Calculated properties

Ba2IrN2 (I4/mmm)
functional: r2SCAN
ΔEf: -0.65 eV per atom

TiCo₇ (Fm3̄m)
functional: r2SCAN
ΔEf: -0.05 eV per atom

NaCl-type PaN
functional: r2SCAN
magnetic moment per atom: 0.00 μB per atom

Fe₇Ni₅ (Cmmm)
functional: r²SCAN+DMFT at 600 K with a fixed double counting, paramagnetic
DMFT gap in the paramagnetic phase: 0.0 eV
largest single-axis instantaneous local moment from dynamical mean-field theory: 2.49 μB
maximum persistent local magnetic moment along one axis in the paramagnetic state (DMFT): 2.06 μB

Ag2ZnSiTe4 (I-4)
functional: HSE06+D3
ΔEf: -0.20 eV per atom

ScVO₃ (Ibca)
functional: r²SCAN+U
calculated smallest valence-to-conduction band separation at the same k-point: 1.08 eV

SrP₃ (C2/m)
functional: r2SCAN
K0: 51 GPa

CdGa₂SnAs₄ (I4̄)
functional: r2SCAN
shear modulus G: 35 GPa
tensile modulus: 88.9 GPa

Cu₄SnP₁₀ (R3m), (101̄1) slab
functional: r2SCAN
remark: may be polar
surface energy per unit area: 0.79 J m⁻²

AlB2-type MnB₂ (P6/mmm)
functional: r2SCAN
shear modulus G: 165 GPa
tensile modulus: 387 GPa

Ca₃Pd₆Bi₅ (Immm), (001) slab
functional: r2SCAN
surface energy per unit area: 0.65 J m⁻²

Ta₄N₅ (I4/m)
functional: r2SCAN
ΔEf: -1.27 eV per atom

RhSnTe (P2₁/c)
functional: r2SCAN
ΔEf: -0.53 eV per atom

Ba₅SiO₄Cl₆ (C2/c)
functional: r2SCAN
ΔEf: -3.10 eV per atom

Ag2CdSiO4 (I-4), (101) surface
functional: r2SCAN
remark: may be polar
surface energy per unit area: 0.71 J m⁻²

Ti₁₀Sn₃Sb₃ (P6̄2m)
functional: r2SCAN
V/N: 18.9 Å³/atom

Ta₂SbO₆F (Imma), start: r²SCAN
functional: GW (G₀W₀@r²SCAN)
calculated bandgap: 3.58 eV

RbBr₄ (P1)
functional: r²SCAN+rVV10
K0: 12 GPa

Ti₇Ni₃ (P4/mmm), (111) slab, spin-unpolarized
functional: r2SCAN
surface energy per unit area: 2.10 J m⁻²

Ni₇(PO₄)₆ (P1̄)
functional: r²SCAN+U
ρ_calc: 4.14 g/cm3
formation energy ΔEcp relative to the most competing phases: 86 meV/atom
electronic DOS g(EF): 0.26 per eV per atom

Hf₃AlN (Cmcm)
functional: r2SCAN
ρ_calc: 11.52 g/cm3
formation energy ΔEcp relative to the most competing phases: -35 meV/atom
cohesive energy (E_coh): 6.55 eV per atom
electronic DOS g(EF): 0.46 per eV per atom
expt.: Hf3AlN (phase not stated): density = 11.2 g/cm³ (ceramic)

Cs₂In₂As₂O (C2/m)
functional: a photovoltaic cell's simulation (drift-diffusion, with HSE06's gap and AMSET on r²SCAN's bands)
PV cell efficiency (lamp illumination): 25.07 %
fill factor under lamp illumination: 76 %
short-circuit current per unit incident power under lamp illumination: 426 mA/W
open-circuit photovoltage under lamp light: 0.77 V

CuScS2 (P3m1), (10-13) surface
functional: r²SCAN+rVV10
surface energy per unit area: 0.78 J m⁻²

Fe2Ir (I4/mmm), (110) surface
functional: r2SCAN
surface energy per unit area: 2.57 J m⁻²

Hf₃RuRh₄ (Pbam)
functional: r2SCAN
ΔEf: -0.86 eV per atom

KMgBi (P4/nmm)
functional: r2SCAN
V/N: 33.6 Å³/atom

TaCo₂B (P2₁/c)
functional: r2SCAN
magnetic moment per atom: 0.00 μB per atom

Ca₂PbSnTe₄ (P4/mmm)
functional: r2SCAN
shear modulus G: 25 GPa
tensile modulus: 63 GPa

AlCrCl₆ (C2)
functional: r2SCAN
ρ_calc: 2.58 g/cm3
formation energy ΔEcp relative to the most competing phases: -2 meV/atom
cohesive energy (E_coh): 3.50 eV per atom

Ti₄MoCo (Amm2)
functional: r2SCAN
V/N: 15.4 Å³/atom

La₄Mg₃Ni₂ (P2/m)
functional: r2SCAN
V/N: 27.1 Å³/atom

BaCoSi₂ (Pmmn), (001) slab, spin-unpolarized
functional: r2SCAN
surface energy per unit area: 0.64 J m⁻²